Calculated properties

| compound | symmetry | functional | remark | result |
|---|---|---|---|---|
| AgCu2Al | Ama2 | PET-MAD-S 1.6 (machine-learned potential) | - | lowest optical-branch frequency at the BZ center (negative for an imaginary mode) 87.52 cm⁻¹ |
| CaRuSn | P4/nmm | PBEsol+SOC | - | average DOS within approximately ±0.2 eV of the Fermi level 0.399 states/eV per atom |
| Hf₃TaN₃ | R3m | optB86b-vdW | doubtful: it includes the strain energy of another functional's geometry | ΔEf -1.46 eV atom⁻¹ |
| NaZnP | P6₃/mmc | QSGW | - | calculated minimum vertical band gap 2.513 eV |